{"formula": "Na₂HgBr₄", "sg": "Cmmm, #65", "case": "neutral Vac_Hg, 28-atom supercell", "xc": "DFT-HSE06", "calculated widest gap near the Fermi level [eV]": 2.466, "calculated gap between filled and empty levels [eV]": 0.409, "net spin moment of the cell [μB]": 2, "largest spin moment on one atom [μB]": 0.203}
{"formula": "HfCoGe", "sg": "P4/nmm, #129", "case": "neutral Vac_Ge, 24-atom supercell", "xc": "DFT-PBEsol", "density of states within about 0.4 eV of the Fermi level [states/eV per atom]": 0.727}